{"formula": "TaTiRu₂Rh₂Co₂", "sg": "Pmmm, no. 47", "case": "(001)-plane biaxial strain: +2.4%", "xc": "PBE", "density of states within about 0.2 eV of the Fermi level [states/eV per atom]": 1.047}
{"formula": "YTlGe", "sg": "Cmcm, no. 63", "xc": "vdW-DF-cx", "density of states within about 0.2 eV of the Fermi level [states/eV per atom]": 0.514}